Computed values

Crystal  Case  Theory  Remark  Result
protonolysis reaction ScBr₃ + HN(CH₃)₂ → Sc(N(CH₃)₂)Br₂ + HBr in the gas phase  -  collision-limit rate theory on ωB97M-V//ωB97X-D3(BJ)  this method missed its lab check on rates; no saddle was found, and the real rate may be far lower; the pair may be trapped as a complex  log10 of an upper bound on the rate constant in cm³ molecule⁻¹ s⁻¹ (100 °C, high-pressure limit) -20.8; log10 of an upper bound on the rate constant in cm³ molecule⁻¹ s⁻¹ (200 °C, high-pressure limit) -18.6; log10 of an upper bound on the rate constant in cm³ molecule⁻¹ s⁻¹ (300 °C, high-pressure limit) -17.0; log10 of an upper bound on the rate constant in cm³ molecule⁻¹ s⁻¹ (400 °C, high-pressure limit) -16.0
ligand redistribution Mo(CH₂CHCH₂)₄(g) + AlCl₃(g) → Mo(CH₂CHCH₂)₃Cl(g) + Al(CH₂CHCH₂)Cl₂(g)  -  collision-limit rate theory on PW6B95-D3(BJ)//ωB97X-D3(BJ)  not checked against measurements; no saddle was found, and the real rate may be far lower; one step's saddle wasn't found in DFT  log10 of an upper bound on the rate constant in cm³ molecule⁻¹ s⁻¹ (100 °C, high-pressure limit) -16.8; log10 of an upper bound on the rate constant in cm³ molecule⁻¹ s⁻¹ (200 °C, high-pressure limit) -14.6; log10 of an upper bound on the rate constant in cm³ molecule⁻¹ s⁻¹ (300 °C, high-pressure limit) -13.1; log10 of an upper bound on the rate constant in cm³ molecule⁻¹ s⁻¹ (400 °C, high-pressure limit) -12.1
gas-phase oxidative addition NbHCp2 + SiH2Cl2 → NbH(SiH2Cl)Cp2Cl  -  collision-limit rate theory on PW6B95-D3(BJ)//ωB97X-D3(BJ)  the same calculation in ωB97M-V missed its lab check on rates; no saddle was found, and the real rate may be far lower; needs a change of spin, so may be far slower; may be far slower at low pressure; an atom bridges the metal and another atom in the product  log10 of an upper bound on the rate constant in cm³ molecule⁻¹ s⁻¹ (100 °C, singlet path, high-pressure limit) -9.6; log10 of an upper bound on the rate constant in cm³ molecule⁻¹ s⁻¹ (200 °C, singlet path, high-pressure limit) -9.5; log10 of an upper bound on the rate constant in cm³ molecule⁻¹ s⁻¹ (300 °C, singlet path, high-pressure limit) -9.5; log10 of an upper bound on the rate constant in cm³ molecule⁻¹ s⁻¹ (400 °C, singlet path, high-pressure limit) -9.4
ligand redistribution CuI(g) + TiCl₄(g) → CuCl(g) + TiCl₃I(g)  -  collision-limit rate theory on r2SCAN-D4//ωB97X-D3(BJ)  not checked against measurements; no saddle was found, and the real rate may be far lower; one step's saddle wasn't found in DFT  log10 of an upper bound on the rate constant in cm³ molecule⁻¹ s⁻¹ (100 °C, high-pressure limit) -16.4; log10 of an upper bound on the rate constant in cm³ molecule⁻¹ s⁻¹ (200 °C, high-pressure limit) -14.9; log10 of an upper bound on the rate constant in cm³ molecule⁻¹ s⁻¹ (300 °C, high-pressure limit) -13.8; log10 of an upper bound on the rate constant in cm³ molecule⁻¹ s⁻¹ (400 °C, high-pressure limit) -13.1
ligand redistribution ZrF₄(g) + GeH₄(g) → ZrHF₃(g) + GeH₃F(g)  -  collision-limit rate theory on PBE0-D3(BJ)//ωB97X-D3(BJ)  not checked against measurements; no saddle was found, and the real rate may be far lower  log10 of an upper bound on the rate constant in cm³ molecule⁻¹ s⁻¹ (100 °C, high-pressure limit) -31.7; log10 of an upper bound on the rate constant in cm³ molecule⁻¹ s⁻¹ (200 °C, high-pressure limit) -26.7; log10 of an upper bound on the rate constant in cm³ molecule⁻¹ s⁻¹ (300 °C, high-pressure limit) -23.4; log10 of an upper bound on the rate constant in cm³ molecule⁻¹ s⁻¹ (400 °C, high-pressure limit) -21.1
gas-phase proton-transfer reaction YCl₃ + CH₃OH → Y(CH₃O)Cl₂ + HCl  -  collision-limit rate theory on PW6B95-D3(BJ)//ωB97X-D3(BJ)  the same calculation in ωB97M-V missed its lab check on rates; no saddle was found, and the real rate may be far lower; the pair may be trapped as a complex  log10 of an upper bound on the rate constant in cm³ molecule⁻¹ s⁻¹ (100 °C, high-pressure limit) -13.7; log10 of an upper bound on the rate constant in cm³ molecule⁻¹ s⁻¹ (200 °C, high-pressure limit) -12.8; log10 of an upper bound on the rate constant in cm³ molecule⁻¹ s⁻¹ (300 °C, high-pressure limit) -12.2; log10 of an upper bound on the rate constant in cm³ molecule⁻¹ s⁻¹ (400 °C, high-pressure limit) -11.7
gas-phase ligand exchange Ni(tmeda)Cl2 + SiH3N(CH3)2 → Ni(N(CH3)2)(tmeda)Cl + SiH3Cl  tmeda: tetramethylethylenediamine  collision-limit rate theory on r2SCAN-D4//ωB97X-D3(BJ)  not checked against measurements; no saddle was found, and the real rate may be far lower  log10 of an upper bound on the rate constant in cm³ molecule⁻¹ s⁻¹ (100 °C, high-pressure limit) -23.8; log10 of an upper bound on the rate constant in cm³ molecule⁻¹ s⁻¹ (200 °C, high-pressure limit) -20.9; log10 of an upper bound on the rate constant in cm³ molecule⁻¹ s⁻¹ (300 °C, high-pressure limit) -19.0; log10 of an upper bound on the rate constant in cm³ molecule⁻¹ s⁻¹ (400 °C, high-pressure limit) -17.7
gas-phase proton-transfer reaction TiHF₃ + H₂ → TiH₂F₂ + HF  -  collision-limit rate theory on PBE0-D3(BJ)//ωB97X-D3(BJ)  the same calculation in ωB97M-V missed its lab check on rates; no saddle was found, and the real rate may be far lower  log10 of an upper bound on the rate constant in cm³ molecule⁻¹ s⁻¹ (100 °C, high-pressure limit) -36.4; log10 of an upper bound on the rate constant in cm³ molecule⁻¹ s⁻¹ (200 °C, high-pressure limit) -30.3; log10 of an upper bound on the rate constant in cm³ molecule⁻¹ s⁻¹ (300 °C, high-pressure limit) -26.4; log10 of an upper bound on the rate constant in cm³ molecule⁻¹ s⁻¹ (400 °C, high-pressure limit) -23.6
ligand redistribution NiHCl(g) + BH₃(g) → NiH₂(g) + BH₂Cl(g)  -  collision-limit rate theory on PW6B95-D3(BJ)//ωB97X-D3(BJ)  not checked against measurements; no saddle was found, and the real rate may be far lower; a ground state's spin is unsure; the pair may be trapped as a complex  log10 of an upper bound on the rate constant in cm³ molecule⁻¹ s⁻¹ (100 °C, high-pressure limit) -16.1; log10 of an upper bound on the rate constant in cm³ molecule⁻¹ s⁻¹ (200 °C, high-pressure limit) -14.7; log10 of an upper bound on the rate constant in cm³ molecule⁻¹ s⁻¹ (300 °C, high-pressure limit) -13.7; log10 of an upper bound on the rate constant in cm³ molecule⁻¹ s⁻¹ (400 °C, high-pressure limit) -13.0
ligand redistribution ScCl₃(g) + In(CH₃)₃(g) → Sc(CH₃)Cl₂(g) + In(CH₃)₂Cl(g)  -  collision-limit rate theory on PW6B95-D3(BJ)//ωB97X-D3(BJ)  not checked against measurements; no saddle was found, and the real rate may be far lower; the pair may be trapped as a complex  log10 of an upper bound on the rate constant in cm³ molecule⁻¹ s⁻¹ (100 °C, high-pressure limit) -16.3; log10 of an upper bound on the rate constant in cm³ molecule⁻¹ s⁻¹ (200 °C, high-pressure limit) -14.7; log10 of an upper bound on the rate constant in cm³ molecule⁻¹ s⁻¹ (300 °C, high-pressure limit) -13.6; log10 of an upper bound on the rate constant in cm³ molecule⁻¹ s⁻¹ (400 °C, high-pressure limit) -12.8
the gas-phase ligand exchange HfH2I2 + AlH3 → HfH3I + AlH2I  -  collision-limit rate theory on r2SCAN-D4//ωB97X-D3(BJ)  not checked against measurements; no saddle was found, and the real rate may be far lower; the pair may be trapped as a complex  log10 of an upper bound on the rate constant in cm³ molecule⁻¹ s⁻¹ (100 °C, high-pressure limit) -16.2; log10 of an upper bound on the rate constant in cm³ molecule⁻¹ s⁻¹ (200 °C, high-pressure limit) -14.6; log10 of an upper bound on the rate constant in cm³ molecule⁻¹ s⁻¹ (300 °C, high-pressure limit) -13.5; log10 of an upper bound on the rate constant in cm³ molecule⁻¹ s⁻¹ (400 °C, high-pressure limit) -12.7
protonolysis reaction IrCl(CO)₃ + (CH₃)₂NNH₂ → Ir(CH₃N(CH₃)NH)(CO)₃ + HCl in the gas phase  -  collision-limit rate theory on PBE0-D3(BJ)//ωB97X-D3(BJ)  the same calculation in ωB97M-V missed its lab check on rates; no saddle was found, and the real rate may be far lower  log10 of an upper bound on the rate constant in cm³ molecule⁻¹ s⁻¹ (100 °C, high-pressure limit) -21.0; log10 of an upper bound on the rate constant in cm³ molecule⁻¹ s⁻¹ (200 °C, high-pressure limit) -18.9; log10 of an upper bound on the rate constant in cm³ molecule⁻¹ s⁻¹ (300 °C, high-pressure limit) -17.5; log10 of an upper bound on the rate constant in cm³ molecule⁻¹ s⁻¹ (400 °C, high-pressure limit) -16.5
ligand redistribution MoH₂(O)Cl₂(g) + BH₃(g) → MoH₃(O)Cl(g) + BH₂Cl(g)  -  collision-limit rate theory on ωB97M-V//ωB97X-D3(BJ)  not checked against measurements; no saddle was found, and the real rate may be far lower; the pair may lose H2 instead  log10 of an upper bound on the rate constant in cm³ molecule⁻¹ s⁻¹ (100 °C, high-pressure limit) -9.2; log10 of an upper bound on the rate constant in cm³ molecule⁻¹ s⁻¹ (200 °C, high-pressure limit) -9.2; log10 of an upper bound on the rate constant in cm³ molecule⁻¹ s⁻¹ (300 °C, high-pressure limit) -9.1; log10 of an upper bound on the rate constant in cm³ molecule⁻¹ s⁻¹ (400 °C, high-pressure limit) -9.1
gas-phase ligand exchange Hf(N(CH3)2)3Cp + AlCl3 → Hf(N(CH3)2)2CpCl + Al(N(CH3)2)Cl2  -  collision theory for hard spheres 5 Å across  not checked against measurements; no saddle was found, and the real rate may be far lower; the pair may be trapped as a complex  log10 of an upper bound on the rate constant in cm³ molecule⁻¹ s⁻¹ (100 °C, high-pressure limit) -9.7; log10 of an upper bound on the rate constant in cm³ molecule⁻¹ s⁻¹ (200 °C, high-pressure limit) -9.6; log10 of an upper bound on the rate constant in cm³ molecule⁻¹ s⁻¹ (300 °C, high-pressure limit) -9.6; log10 of an upper bound on the rate constant in cm³ molecule⁻¹ s⁻¹ (400 °C, high-pressure limit) -9.5
gas-phase proton-transfer reaction Mo(NH₂)₃Cl + NH₃ → Mo(NH₂)₄ + HCl  -  collision-limit rate theory on ωB97M-V//ωB97X-D3(BJ)  this method missed its lab check on rates; no saddle was found, and the real rate may be far lower; needs a change of spin, so may be far slower  log10 of an upper bound on the rate constant in cm³ molecule⁻¹ s⁻¹ (100 °C, singlet path, high-pressure limit) -23.1; log10 of an upper bound on the rate constant in cm³ molecule⁻¹ s⁻¹ (200 °C, singlet path, high-pressure limit) -20.5; log10 of an upper bound on the rate constant in cm³ molecule⁻¹ s⁻¹ (300 °C, singlet path, high-pressure limit) -18.8; log10 of an upper bound on the rate constant in cm³ molecule⁻¹ s⁻¹ (400 °C, singlet path, high-pressure limit) -17.6
gas-phase protolysis Ir(acac)(cod) + CH3CH(CH3)OH → Ir(CH3CH(CH3)O)(cod) + Hacac  Hacac: acetylacetone (enol), acac: acetylacetonate, cod: 1,5-cyclooctadiene  collision-limit rate theory on r2SCAN-D4//ωB97X-D3(BJ)  the same calculation in ωB97M-V missed its lab check on rates; no saddle was found, and the real rate may be far lower  log10 of an upper bound on the rate constant in cm³ molecule⁻¹ s⁻¹ (100 °C, high-pressure limit) -27.3; log10 of an upper bound on the rate constant in cm³ molecule⁻¹ s⁻¹ (200 °C, high-pressure limit) -23.5; log10 of an upper bound on the rate constant in cm³ molecule⁻¹ s⁻¹ (300 °C, high-pressure limit) -20.9; log10 of an upper bound on the rate constant in cm³ molecule⁻¹ s⁻¹ (400 °C, high-pressure limit) -19.2